Computed values

cubic Ba2InPO6 (#225) (+2.25% equibiaxial strain in (001)) was studied in DFT-HSE06, where its theoretical bandgap equals 1.99 eV.
Within DFT-r2SCAN, Sr3CoO6 (C2/m) is found to have a calculated density of 5.028 g/cm3, an avg. NN distance rNN of 2.025 Å, a lattice parameter a of 9.795 Å, a unit cell dimension b of 5.678 Å, a unit-cell parameter c of 5.922 Å and an angle between the a and c axes of the conventional cell of 123.1 deg.
Within DFT-PBEsol, rhombohedral ordered Ba0.5Sr0.5Te (#160) is found to have an electron band mass of 0.47 m0.
Within DFT-PBEsol, tetragonal LaAgZnAl2 (#119) is found to have an electronic density of states near the Fermi level (within about 0.2 eV) of 0.419 states/eV per atom, a Voigt–Reuss–Hill shear modulus of 39.14 GPa, a VRH-averaged elastic modulus E of 101.2 GPa, an elastic constant C11 of 137.9 GPa, an elastic constant C12 of 38.98 GPa and an elastic constant C13 of 65.11 GPa.
Within DFT (LDA), RuCuAl4 (R-3m) is found to have an average volume per atom of 15.9 A^3/atom.
Within DFT-HSE06, Cd4ZnSTe4 (R3m) (-1.5% biaxial strain in the (11-20) plane) is found to have a strain perpendicular to the (11-20) plane of 1.362 %.
Within PBEsol+DMFT, cubic NiAl (#198) is found to have a largest long-lived d-shell local moment in the paramagnetic state of 0.028 μ_B, a maximum instantaneous local moment of a d shell of 0.949 μ_B and a quasiparticle mass renormalization of 1.158.
Within DFT-r2SCAN, monoclinic NaTlZnS2 (#12) is found to have a static dielectric constant κ of 11.4.
Ti2MoGa2 (C2/m) was studied in DFT-r2SCAN, where its electronic density of states near the Fermi level (within about 0.2 eV) equals 0.572 states/eV per atom, its direction-averaged ωp equals 3.078 eV and its directionally averaged resistivity–mean free path product equals 17.73 10⁻¹⁶ Ω m².
hexagonal Zr4AlAsN2 (#187) was studied in SCAN, where its electronic density of states near the Fermi level (within about 0.2 eV) equals 0.324 states/eV per atom.
Within DFT (LDA), tetragonal MgPd2Cu (#123) is found to have an average volume per atom of 13.7 A^3/atom.
tetragonal ordered Cs0.5K0.5TlPb (#99) was studied in DFT (LDA), where its theoretical bandgap equals 0.00 eV.
cubic Ba3InO (#221) was studied in PET-OMAD-S (machine-learned potential) (remark: without LO-TO splitting), where its highest Γ-point phonon frequency equals 114 1/cm.
Within rMGGAC, orthorhombic AcAg2BS4 (#23) is found to have an electron band mass of 0.56 m0.
Within MACE-MPA-0 (machine-learned potential), Ta4CN3 (Pmm2) is found to have a Voigt–Reuss–Hill shear modulus of 149.0 GPa, a VRH-averaged elastic modulus E of 393.6 GPa, a Poisson's ratio νH in the Hill approximation of 0.321, an isotropic aggregate VP of 6.213 km/s, a vt (polycrystal) of 3.191 km/s and a Debye temperature derived from elastic moduli of 478.0 K.
hexagonal LaPd2Ga (#194) (at the lattice parameters of ScPd2Ga) was studied in DFT-r2SCAN, where its ab-plane electron-phonon resistivity at 300 K equals 12.95 μΩ-cm, its 300 K lattice-scattering resistivity along c equals 32.51 μΩ-cm, its λep equals 0.372 and its average distance an electron travels between collisions at 300 K equals 8.075 nm.